Calculated properties

the aqueous cleavage of the Si-F bond of Si(OH)3-F by OH⁻, 6 further explicit waters, etchant at 1 mol/L, associative path / r²SCAN-D4/SMD//B3LYP-D4 (remark: this method missed its lab check) / G(reactant complex) − G(separated reactants) at 25 °C: -34.4 kJ mol⁻¹ / ΔG‡(TS1) vs. separated reactants (Si–O formation + H transfer, 25 °C): 19.7 kJ mol⁻¹ / ΔG(INT) vs. separated reactants (adduct, 25 °C): -22.3 kJ mol⁻¹ / G$_{rel}$(TS2) at 25 °C (Si–F bond rupture, isolated reactants = 0): -1.2 kJ mol⁻¹ / G(product complex) − G(separated reactants) at 25 °C: -45.9 kJ mol⁻¹
breaking of the Zr-O bond by aqueous F⁻ in zirconium silicate modeled as the cluster ZrF$_3$-OSi(OH)$_3$, 3 additional explicit H₂O, etchant at 1 mol L⁻¹, path starting with binding of the new group at the metal center / ωB97M-V/SMD//B3LYP-D4 (remark: this method missed its lab check; includes the metal's uptake of water; the metal may hold too few waters; forms with a further bridge, which can be much lower, were left out) / G(reactant complex) − G(separated reactants) at 25 °C: -85.7 kJ mol⁻¹ / Gibbs free energy change at 25 °C from the separated reactants to transition state 1 (Zr-F bond-forming step): -53.4 kJ mol⁻¹ / relative Gibbs energy of intermediate 1 (bond intact, new group other than H2O on the metal center, 25 °C, separated reactants = 0): -109.3 kJ mol⁻¹ / relative Gibbs energy of TS2 (2 H transfers, 25 °C, separated reactants = 0): -68.2 kJ mol⁻¹ / free energy of intermediate 2, with the bond unbroken and a new non-aqua ligand on the metal centre, relative to the isolated reactants at 25 °C: -81.2 kJ mol⁻¹ / G(product complex) − G(separated reactants) at 25 °C: -88.8 kJ mol⁻¹
aqueous oxidation of the Si-Ge bond of Si(OH)2-Ge on an edge of a ten-atom cage cut from silicon and capped with H, as on a (100) face, with Si elsewhere (a cluster model of SiGe) by peracetic acid, with 3 extra water molecules treated explicitly, 1 mol L⁻¹ etchant, oxidation via a multistep mechanism / ωB97M-V/C-PCM//B3LYP-D4 (remark: this method missed its lab check) / G(reactant complex) − G(separated reactants) at 25 °C: 18.5 kJ mol⁻¹ / ΔG‡(TS1) vs. separated reactants (Si–O formation + H transfer, 25 °C): 78.1 kJ mol⁻¹ / ΔG(INT) vs. separated reactants (adduct, 25 °C): 75.4 kJ mol⁻¹ / relative Gibbs energy of TS2 at 25 °C (forming Ge–O, breaking Si–Ge and O–O, separated reactants = 0): 80.7 kJ mol⁻¹ / G(product complex) − G(separated reactants) at 25 °C: -436.4 kJ mol⁻¹
the aqueous cleavage of the Si-O bond of Si(OH)2-O in the ring Si(OH)2O(SiH2O) (a cluster model of strained SiO2) by two HF, 3 further explicit waters, etchant at 1 mol/L, its parts already together, associative path / LC-ωPBE-D3(BJ)/SMD//B3LYP-D4 (remark: this method missed its lab check) / G(reactant complex) − G(separated reactants) at 25 °C: 24.0 kJ mol⁻¹ / Gibbs free energy of the first transition state (Si-F bond formation and 4 H transfers) relative to the separated reactants at 25 °C: 35.7 kJ mol⁻¹ / ΔG(INT) vs. separated reactants (adduct, 25 °C): -7.4 kJ mol⁻¹ / G(product complex) − G(separated reactants) at 25 °C: -90.4 kJ mol⁻¹
Si(OH)$_3$–GeH$_3$ + H$_3$O⁺(aq) (Si–Ge acid hydrolysis, SiGe cluster model), 1 M etchant, 3 more waters treated explicitly, associative channel / ωB97M-V/SMD//B3LYP-D4 (remark: this method missed its lab check; probably too high, as the hydronium must stay beside the bond) / G(reactant complex) − G(separated reactants) at 25 °C: 30.2 kJ mol⁻¹ / Gibbs free energy change at 25 °C from the separated reactants to transition state 1 (Si-O bond-forming step): 80.1 kJ mol⁻¹ / ΔG(INT1, adduct) at 25 °C relative to separated reactants: 78.7 kJ mol⁻¹ / free energy of the second transition state (Si–Ge bond breaking and hydrogen transfer) with respect to the isolated reactants at 25 °C: 124.5 kJ mol⁻¹ / G(INT2) − G(separated reactants) at 25 °C (bond broken, new group on the center): 109.6 kJ mol⁻¹ / G(product complex) − G(separated reactants) at 25 °C: -52.3 kJ mol⁻¹
the aqueous cleavage of the Si-O bond of Si(OSiH3)(OH)2-OSiH3 (a cluster model of SiO2) by HF2⁻, no further explicit waters, etchant at 1 mol/L, associative path / DLPNO-CCSD(T)/CBS//B3LYP-D4 plus ωB97M-V/SMD solvation (remark: this method missed its lab check; with so few waters the separated reactants lie too high, so the etchant seems too reactive) / G(reactant complex) − G(separated reactants) at 25 °C: -3.9 kJ mol⁻¹ / Gibbs free energy change at 25 °C from the separated reactants to transition state 1 (Si-F bond-forming step): 29.4 kJ mol⁻¹ / ΔG(INT) vs. separated reactants (adduct, 25 °C): 15.2 kJ mol⁻¹ / free energy of the second transition state (Si–O bond breaking and hydrogen transfer) with respect to the isolated reactants at 25 °C: 34.8 kJ mol⁻¹ / G(product complex) − G(separated reactants) at 25 °C: 2.3 kJ mol⁻¹
aqueous-phase Si–N bond scission in the SiCN cluster model Si(CH$_3$)$_3$-NHSiH$_3$ by HO$_2$⁻ without O–O cleavage in the anion, explicit solvation by 3 extra waters, 1 molar etchant, direct channel, not via an adduct / PBE0-D3(BJ)/SMD//B3LYP-D4 (remark: this method missed its lab check) / G(reactant complex) − G(separated reactants) at 25 °C: 21.9 kJ mol⁻¹ / free-energy barrier from the separated reactants for Si–O bond formation and Si–N bond cleavage with hydrogen transfer at 25 °C: 85.1 kJ mol⁻¹ / G(product complex) − G(separated reactants) at 25 °C: -2.8 kJ mol⁻¹
Si–Si scission by aqueous N(CH$_3$)$_4$⁺/OH⁻ in Si(SiH$_3$)$_2$F-SiH$_3$ (Si cluster model), reactants plus 3 explicit H2O, preformed etchant complex conc. 1 M, associative mechanism / PBE0-D3(BJ)/SMD//B3LYP-D4 (remark: this method missed its lab check) / G(reactant complex) − G(separated reactants) at 25 °C: 19.9 kJ mol⁻¹ / ΔG(INT) vs. separated reactants (adduct, 25 °C): -4.7 kJ mol⁻¹ / free energy of the second transition state (Si–Si bond breaking with hydrogen transfer) with respect to the isolated reactants at 25 °C: 21.0 kJ mol⁻¹ / G(product complex) − G(separated reactants) at 25 °C: -85.6 kJ mol⁻¹
NH$_3$-promoted aqueous-phase hydrolysis of the Si-O linkage in the Si(OH)F$_2$-OSi(OH)$_3$ cluster representing SiO$_2$, 1 M etchant, 3 more waters treated explicitly, associative channel / r²SCAN-D4/SMD//B3LYP-D4 (remark: this method missed its lab check) / G(reactant complex) − G(separated reactants) at 25 °C: -28.0 kJ mol⁻¹ / ΔG‡(TS1) vs. separated reactants (Si–O formation + H transfer, 25 °C): -2.3 kJ mol⁻¹ / ΔG(INT) vs. separated reactants (adduct, 25 °C): -37.5 kJ mol⁻¹ / G$_{rel}$(TS2) at 25 °C (Si–O bond rupture, isolated reactants = 0): 11.8 kJ mol⁻¹ / G(product complex) − G(separated reactants) at 25 °C: -15.1 kJ mol⁻¹
the aqueous cleavage of the Si-C bond of Si(OH)3-C6H5 (a cluster model of a low-k film, as made or after a plasma) by HF2⁻, 3 further explicit waters, etchant at 1 mol/L, associative path / r²SCAN-D4/SMD//B3LYP-D4 (remark: this method missed its lab check) / G(reactant complex) − G(separated reactants) at 25 °C: -1.8 kJ mol⁻¹ / Gibbs free energy change at 25 °C from the separated reactants to transition state 1 (Si-F bond-forming step): 53.5 kJ mol⁻¹ / ΔG(INT) vs. separated reactants (adduct, 25 °C): 28.4 kJ mol⁻¹ / relative free energy of TS2 at 25 °C (Si-C cleavage and H transfer, separated reactants taken as zero): 101.1 kJ mol⁻¹ / G(product complex) − G(separated reactants) at 25 °C: -105.5 kJ mol⁻¹
Si–O bond cleavage in Si(OSiH$_3$)(OH)$_2$-OSiH$_3$ (a cluster model of SiO$_2$) by H$_3$PO$_4$ in aqueous solution, 1 extra explicit H2O, 1 M etchant, associative mechanism / LC-ωPBE-D3(BJ)/SMD//B3LYP-D4 (remark: this method missed its lab check) / G(reactant complex) − G(separated reactants) at 25 °C: 16.7 kJ mol⁻¹ / Gibbs free energy change at 25 °C from the separated reactants to transition state 1 (Si-O bond-forming step): 49.3 kJ mol⁻¹ / ΔG(INT1, adduct) at 25 °C relative to separated reactants: 41.2 kJ mol⁻¹ / free energy of the hydrogen-transfer transition state TS2 with respect to the isolated reactants at 25 °C: 77.1 kJ mol⁻¹ / free energy of intermediate 2 (an adduct) with respect to the isolated reactants at 25 °C: 57.5 kJ mol⁻¹ / Gibbs energy ΔG of the Si–O bond-breaking transition state TS3 at 25 °C referenced to infinitely separated reactants: 60.4 kJ mol⁻¹
aqueous cleavage of the Si-C bond of SiH-CH2 at a corner of the cage Si4(CH2)6, whose other corners bear H (a cluster model of SiC) by HF, explicit solvation by 3 extra waters, 1 molar etchant, direct channel, not via an adduct / ωB97M-V/C-PCM//B3LYP-D4 (remark: this method missed its lab check) / G(reactant complex) − G(separated reactants) at 25 °C: 35.3 kJ mol⁻¹ / Gibbs energy of TS1 with respect to the separated reactants at 25 °C, step with 2 H transfers: 193.5 kJ mol⁻¹ / free energy of the intermediate before bond cleavage with respect to the isolated reactants at 25 °C: 191.2 kJ mol⁻¹ / Gibbs energy of the second transition state relative to the separated reactants (Si-F forms and Si-C breaks, 25 °C): 204.2 kJ/mol / G(product complex) − G(separated reactants) at 25 °C: -59.8 kJ mol⁻¹
H$_2$O$_2$(aq) oxidation of the Si–C bond of the SiC or SiCO cluster model SiF$_3$–CH$_2$SiH$_3$, with 3 extra water molecules treated explicitly, 1 mol L⁻¹ etchant, oxidation via a multistep mechanism / ωB97M-V/SMD//B3LYP-D4 (remark: this method missed its lab check) / G(reactant complex) − G(separated reactants) at 25 °C: 31.3 kJ mol⁻¹ / ΔG(INT) vs. separated reactants (adduct, 25 °C): 50.7 kJ mol⁻¹ / G(product complex) − G(separated reactants) at 25 °C: -281.1 kJ mol⁻¹
the aqueous cleavage of the Ti-N bond of Ti(OH)3-NH2 (a cluster model of the oxidised surface of a nitride of Ti) by HF, 3 further explicit waters, etchant at 1 mol/L, a path on which the metal first binds the new group / ωB97M-V/C-PCM//B3LYP-D4 (remark: this method missed its lab check; includes the metal's uptake of water; the metal may hold too few waters) / G(reactant complex) − G(separated reactants) at 25 °C: -28.4 kJ mol⁻¹ / Gibbs free energy change at 25 °C from the separated reactants to transition state 1 (Ti-F bond-forming step): -1.1 kJ mol⁻¹
the aqueous cleavage of the Si-Si bond of Si(OH)3-Si(SiH3)2GeH3 (a cluster model of SiGe) by OH⁻, 3 further explicit waters, etchant at 1 mol/L, associative path / LC-ωPBE-D3(BJ)/SMD//B3LYP-D4 (remark: this method missed its lab check) / G(reactant complex) − G(separated reactants) at 25 °C: -15.7 kJ mol⁻¹ / ΔG‡(TS1) vs. separated reactants (Si–O formation + H transfer, 25 °C): 41.1 kJ mol⁻¹ / ΔG(INT1, adduct) at 25 °C relative to separated reactants: 11.1 kJ mol⁻¹ / G(INT2) − G(separated reactants) at 25 °C (bond broken, new group on the center): -35.3 kJ mol⁻¹ / relative Gibbs energy of the third transition state (hydrogen transfer, 25 °C, separated reactants = 0): -20.3 kJ mol⁻¹ / G(product complex) − G(separated reactants) at 25 °C: -91.7 kJ mol⁻¹
breaking of the Zr-O bond by HF(aq) in zirconium silicate modeled as the cluster Zr(OSiH$_3$)$_2$(OH)-OSiH$_3$, 3 additional explicit H₂O, etchant at 1 mol L⁻¹, path starting with binding of the new group at the metal center / PBE0-D3(BJ)/SMD//B3LYP-D4 (remark: this method missed its lab check; includes the metal's uptake of water; the metal may hold too few waters; forms with a further bridge, which can be much lower, were left out) / G(reactant complex) − G(separated reactants) at 25 °C: -35.6 kJ mol⁻¹ / Gibbs free energy change at 25 °C from the separated reactants to transition state 1 (Zr-F bond-forming step): 13.1 kJ mol⁻¹ / relative Gibbs energy of intermediate 1 (bond intact, new group other than H2O on the metal center, 25 °C, separated reactants = 0): -54.9 kJ mol⁻¹ / relative Gibbs energy of TS2 (2 H transfers, 25 °C, separated reactants = 0): -26.6 kJ mol⁻¹ / free energy of intermediate 2, with the bond unbroken and a new non-aqua ligand on the metal centre, relative to the isolated reactants at 25 °C: -30.5 kJ mol⁻¹ / Gibbs energy ΔG of the Zr–O bond-breaking transition state TS3 at 25 °C referenced to infinitely separated reactants: -7.7 kJ mol⁻¹